* Zn_Hf near the a-HfO2/a-InGa3Zn2O8 interface, interface 1, depth 0.1 Å into a-InGa3Zn2O8, 6 oxygen neighbors: hybrid DFT (HSE06) (remark: one site in one model) net spin moment of the cell at charge +2 0.00 μ_B, nearest-neighbor distance of the Zn atom, to O, charge state +2 1.957 Å, IAO charge on the zinc atom (q = +2) 1.50 e
* carbon substituting for oxygen together with added hydrogen near the amorphous Al2O3/amorphous InGaZnO4 interface, a-InGaZnO4 side of interface 1, d = 1.2 Å: hybrid DFT (HSE06) (remark: one site in one model; its depth differs with its charge) net spin moment of the cell at charge -1 0.00 μ_B
* oxygen vacancy near the interface of (0001)-oriented GaN with Al2SiO5, 1.5 Å into amorphous Al2SiO5 from interface 2 (N face, (000-1), of GaN against Al2SiO5), site bonded to 2 Al + 1 Si: hybrid DFT (HSE06) (remark: one site in one model; the defect moves or rebonds away from this site; its rebonding leaves an atom further out short of a bond) net spin moment of the cell at charge +2 0.00 μ_B, shortest Al···Al separation across the vacancy, charge state +2 2.81 Å
* oxygen vacancy with 2 incorporated fluorine atoms near the interface of monoclinic HfO2(001) on amorphous SiO2, defect depth 0.7 Å from interface 1, host m-HfO2: hybrid DFT (HSE06) (remark: one site in one model) net spin moment of the cell at charge +1 1 μ_B, highest Hirshfeld atomic spin density, on O, q = +1 0.83 μ_B
* O interstitial near the amorphous Al2O3/amorphous SiO2 interface, distance to interface 2 = 0.9 Å, in a-Al2O3, CN(Al) = 4 at q = +2, CN(Al) = 4 at q = -2: hybrid DFT (HSE06) (remark: one site in one model; the defect moves or rebonds away from this site) net spin moment of the cell at charge 0 0.00 μ_B, nearest-neighbor distance of the O atom, to Al, charge state 0 1.725 Å, IAO charge on the oxygen atom (q = 0) -0.91 e
* V_O defect in the interface region of a-Y2O3 on a-SiO2, interface 1, depth 1.3 Å into a-Y2O3, 4 yttrium neighbors: hybrid DFT (HSE06) (remark: one site in one model) net spin moment of the cell at charge 0 0.00 μ_B, shortest Y···Y separation across the vacancy, charge state 0 3.39 Å
* one B atom on an unsupported monolayer of h-BN perforated by a six-atom, one-ring pore with 6 singly H-capped rim atoms, saddle-point configuration for penetration: rev-vdW-DF2 on r²SCAN+rVV10 geometries (remark: bonds of the sheet break open; changing places with one of the sheet's atoms may be far easier) magnetic moment from the integrated net spin density 1 μ_B
* W_Hf near the a-HfO2/monolayer WSe2 interface, interface 1, depth 1.8 Å into a-HfO2, 5 oxygen neighbors: HSE06+D3(BJ) (remark: one site in one model) net spin moment of the cell at charge +1 1 μ_B, nearest-neighbor distance of the W atom, to O, charge state +1 1.821 Å, IAO charge on the tungsten atom (q = +1) 1.79 e, highest Hirshfeld atomic spin density, on W, q = +1 0.76 μ_B